First-principles data

[PBEsol] Ag1 B1 S2 (R3c): elastic modulus C13 = 28.84 GPa, elastic modulus C33 = 25.69 GPa, elastic modulus C44 = 5.99 GPa, 50th-percentile optical transition energy = 5.325 eV, Hill-averaged Poisson ratio = 0.376
[PBEsol] Hf2 N1 Zn1 (R-3m): elastic modulus C13 = 102.7 GPa, elastic modulus C33 = 233.0 GPa, elastic modulus C44 = 90.30 GPa, Hill-averaged Poisson ratio = 0.261, polycrystalline longitudinal elastic wave velocity vl = 4.742 km/s, speed of sound (shear waves, polycrystal) = 2.696 km/s
[PBEsol] Ag1 Cd1 Cs1 Te2 (I-4m2): elastic modulus C13 = 15.33 GPa, elastic modulus C33 = 32.39 GPa, elastic modulus C44 = 2.56 GPa, Hill-averaged Poisson ratio = 0.372, polycrystalline longitudinal elastic wave velocity vl = 2.301 km/s, speed of sound (shear waves, polycrystal) = 1.040 km/s
[PBEsol] Co3Pd4Ni (P-6m2): elastic modulus C13 = 139.8 GPa, elastic modulus C33 = 355.1 GPa, elastic modulus C44 = 59.20 GPa, maximum local spin moment = 2.028 μB, Hill-averaged Poisson ratio = 0.339